Within r²SCAN, an Cu atom inserted into amorphous Si$_{2}$N$_{2}$O (charge state -1, averaged over the lowest-energy site in each cell) (remark: this method missed its lab check; a learned potential made the glass; the guest binds to a flaw of the glass in some cells) is found to have a d$_{min}$(Cu–X), X = any neighbouring atom of 1.88 angstrom.
an extra Cu atom in amorphous GeSe2 (charge +1, mean over cells' lowest sites) was studied in r²SCAN (remark: this method missed its lab check; a learned potential made the glass; the guest binds to a flaw of the glass in some cells), where its d$_{min}$(Cu–X), X = any neighbouring atom equals 2.34 angstrom.
Within r²SCAN, interstitial Cu at the perfect screw dislocation in germanium (Fd$\bar{3}$m, No. 227) (Burgers vector 1/2⟨110⟩, line along ⟨110⟩, core structure: glide set, reconstructed with a double period, one defect per 16.1 Å of line) is found to have a shortest interatomic distance from Cu in the bulk crystal (charge state +1) of 2.45 angstrom and a q_Löwdin(Cu), bulk, defect charge +1 of 0.83 e.
Cu_Al at the unstable stacking fault along the 1/6[11$\bar{2}$] slip path on (111) in aluminium (Fm$\bar{3}$m, No. 225) was studied in r²SCAN, where its d$_{NN}$(Cu), site closest to fault plane equals 2.688 angstrom, its d$_{NN}$(Cu) far from the fault equals 2.778 angstrom and its defect relaxation volume away from the fault, in the bulk-like region equals -5.3 Å3.
Interstitial copper at the 90° Shockley partial with an arsenic core in gallium monoarsenide (F$\bar{4}$3m, No. 216) (Burgers vector 1/6⟨112⟩, line along ⟨110⟩, glide plane (111), core structure: glide set, with the double-period reconstruction, one defect per 16.0 Å of line) was studied in r²SCAN, where its d$_{NN}$(Cu) at the dislocation core, q = -1 equals 2.29 angstrom, its Löwdin charge on Cu at the dislocation core in charge state -1 equals 0.79 e, its distance of the lowest-energy site from the dislocation core centre, charge state -1 equals 1.4 angstrom and its excess Voronoi volume of its most stable site in the clean dislocation core, for charge state -1 equals 1.8 %.
Within r²SCAN, amorphous SiOₓ (x = 1.75) containing one interstitial Cu atom (charge state +1, averaged over the lowest-energy site in each cell) (remark: this method missed its lab check; the glass is a bond-switching model) is found to have a d$_{min}$(Cu–X), X = any neighbouring atom of 1.96 angstrom.
Within r²SCAN, an additional copper atom in an amorphous Si-rich SiN:H matrix with 13 atomic percent hydrogen (charge state 0, averaged over the lowest-energy site in each cell) (remark: this method missed its lab check; the glass is a bond-switching model; the guest binds to a flaw of the glass in some cells) is found to have a d$_{min}$(Cu–X), X = any neighbouring atom of 2.08 angstrom.
an Cu atom inserted into amorphous La$_{2}$Si$_{2}$O$_{7}$ (charge state +1, averaged over the lowest-energy site in each cell) was studied in r²SCAN (remark: this method missed its lab check; a learned potential made the glass), where its d$_{min}$(Cu–X), X = any neighbouring atom equals 1.82 angstrom.